- 4H-SiC (space group P63mc), interstitial C next to interstitial H, 4H polytype, charge +1, on the C site with 4 Si at 1.88 to 1.90 Å: r²SCAN (remark: such values missed their lab check) initial-state ΔE_B(C 1s) w.r.t. perfect crystal (avg. of 2 atoms at r = 3.3 Å from defect center, higher-valued of 2 site types at this r) 0.63 eV, initial-state C 1s BE shift vs. pristine bulk (one atom, 4.1 Å from defect center) 0.58 eV
- C (space group Fd-3m), Al on C's site next to O on C's site, charge -1: r²SCAN (remark: such values missed their lab check) C 1s binding-energy shift from the defect-free crystal in the initial-state approximation (average of 2 atoms 1.9 Å from the defect center) 1.19 eV, initial-state C 1s BE shift vs. pristine bulk (one atom, 2.0 Å from defect center) -3.52 eV, initial-state C 1s BE shift vs. pristine bulk (one atom, 2.1 Å from defect center) -3.10 eV, C 1s binding-energy shift from the defect-free crystal in the initial-state approximation (average of 2 atoms 2.4 Å from the defect center) -3.22 eV, C 1s binding-energy shift from the defect-free crystal in the initial-state approximation (average of 2 atoms 2.5 Å from the defect center) -0.58 eV, C 1s binding-energy shift from the defect-free crystal in the initial-state approximation (average of 2 atoms 2.8 Å from the defect center) -1.25 eV